First-principles data

compound, symmetry, case, functional, remark, result
Fe3Pt, -, "(111)-oriented slab, ~9 Å thick, outermost Fe replaced by Os", DFT-PBE, -, total magnetic moment per atom 0.93 Bohr magnetons per atom
AlRu2Ta, P4/mmm, -, DFT (LDA), -, D(E) averaged from about 0.4 eV below to about 0.4 eV above E_F 0.269 states/eV per atom
BNa3S3, C2/c, -, PET-OMat-S (machine-learned potential), -, enthalpy of formation -0.97 eV atom⁻¹
Mo3W, Cmmm, "(010) surface plane, 8.9 Å slab", DFT-PBEsol, -, work function Φ 4.72 eV
GeO8SiSn2, Pmmm, -, DFT-PBE, -, V/N 10.7 Å³ per atom
zinc-blende SiGe, F-43m, -, PET-MAD-S 1.6 (machine-learned potential), -, VRH shear modulus G 47.44 GPa; E_Hill 118.3 GPa; enthalpy of mixing ΔH_mix with respect to pure Fd-3m germanium and Fd-3m silicon 10.11 meV per atom; ν_VRH 0.247; longitudinal acoustic velocity (polycrystalline average) 6.014 km/s; transverse elastic wave velocity in the polycrystal 3.485 km/s
permingeatite (Cu3SbSe4), -, "Ge_Sb defect, on 1 of 4 sublattice sites", SCAN, doubtful: it includes the strain energy of another functional's geometry, energy of substitution -0.64 eV
LiNaNbS6Ta, R3, -, WC, doubtful: it includes the strain energy of another functional's geometry, excess enthalpy over a mechanical mixture of R3 Li2TaNbS6 and R3 Na2TaNbS6 12.39 meV per atom